DFT results

Crystal, Case, Theory, "Elastic dipole P at charge +1, Fermi level at the valence band maximum, with Pij = P δij (positive for expansion of the host) [eV]"
gallium arsenide, "Co interstitial (Co_i), energetically preferred configuration in each charge state", HSE06, 3.2